r²SCAN+rVV10 shifted to the HSE06 gap gives As2Se2Cl (space group P-1) a refractive index at 589 nm (at 11° from c) of 2.79, a refractive index at 589 nm (at 27° from a) of 3.02 and a refractive index at 589 nm (at 36° from b) of 3.23.
r²SCAN shifted to the HSE06 gap with spin–orbit coupling predicts that RbLiPbBr4 (space group P21/m) has a refractive index at 589 nm (along b) of 1.99, a refractive index at 589 nm (at 32° from a) of 2.07 and a refractive index at 589 nm (at 12° from c) of 2.11.
r²SCAN+rVV10 shifted to the HSE06 gap predicts that cesium arsenide (space group P63cm, No. 185) has a refractive index at 589 nm (across c) of 2.60 and a refractive index at 589 nm (along c) of 3.15.
r²SCAN+rVV10 shifted to the HSE06 gap gives LiNpCl6 (space group R-3, No. 148) a refractive index at 589 nm (across c) of 2.05 and a refractive index at 589 nm (along c) of 2.06.
r²SCAN+rVV10 shifted to the HSE06 gap gives BaCu2Te2 (space group I4/mmm) a refractive index at 589 nm (across c) of 3.30 and a refractive index at 589 nm (along c) of 4.03.
r²SCAN shifted to the HSE06 gap predicts that Tl6PoO6 (space group R-3, No. 148) has a refractive index at 589 nm (across c) of 2.99 and a refractive index at 589 nm (along c) of 2.88.
r²SCAN shifted to the HSE06 gap gives Zr2ON2 (space group P1, No. 1) a refractive index at 589 nm (at 47° from a) of 2.67, a refractive index at 589 nm (at 38° from c) of 2.70 and a refractive index at 589 nm (at 29° from b) of 2.73.
r²SCAN shifted to the HSE06 gap predicts that KBaPaO4 (space group I4mm, No. 107) has a refractive index at 589 nm (across c) of 1.84 and a refractive index at 589 nm (along c) of 1.91.